[DFT-r2SCAN] Be2CdZn2S5 (R3m), +3% biaxial strain in the (11-20) plane: mean atomic volume = 19.2 A^3/atom
[DFT-r2SCAN] MgCdSSe (Pmm2) (remark: without LO-TO splitting): highest-frequency Γ mode without LO–TO splitting = 334 cm-1